- SnGeO4 (#65), (100) face, 13.1 Å thin film: GGA-PBE mean distance to the closest neighbouring atom 1.929 angstrom, distance between the top and bottom atomic planes of the slab 12.71 angstrom, separation of the closest pair of atoms 1.816 angstrom
- intermetallic RhCo2 (#164), (10-10) face, 8.9 Å thin film: GGA-PBEsol mean distance to the closest neighbouring atom 2.441 angstrom, distance between the top and bottom atomic planes of the slab 7.521 angstrom, separation of the closest pair of atoms 2.381 angstrom
- fcc Ru, (001) face, 15.1 Å thin film: GGA-PBEsol mean distance to the closest neighbouring atom 2.599 angstrom, distance between the top and bottom atomic planes of the slab 13.02 angstrom, separation of the closest pair of atoms 2.575 angstrom
- intermetallic Ru2Ni (#164), (11-20) face, 6.6 Å thin film: GGA-PBEsol mean distance to the closest neighbouring atom 2.475 angstrom, distance between the top and bottom atomic planes of the slab 5.028 angstrom, separation of the closest pair of atoms 2.382 angstrom
- InI (indium iodide) (#63), (010) face, 12.4 Å thin film: r²SCAN mean distance to the closest neighbouring atom 3.205 angstrom, distance between the top and bottom atomic planes of the slab 10.11 angstrom, separation of the closest pair of atoms 3.189 angstrom
- tetragonal FeTe, sheet, thickness of 2 layers: rev-vdW-DF2 mean distance to the closest neighbouring atom 2.558 angstrom, distance between the outermost atomic planes 10.24 angstrom, mean interlayer distance 6.552 angstrom
- Mg4Ni3 (C2/m), (001) surface, 10.7 Å film: r²SCAN mean distance to the closest neighbouring atom 2.462 angstrom, distance between the top and bottom atomic planes of the slab 9.065 angstrom, separation of the closest pair of atoms 2.306 angstrom
- corundum-type Ti2O3, (0001) face, 9.3 Å thin film: GGA-PBE mean distance to the closest neighbouring atom 1.947 angstrom, distance between the top and bottom atomic planes of the slab 8.014 angstrom, separation of the closest pair of atoms 1.835 angstrom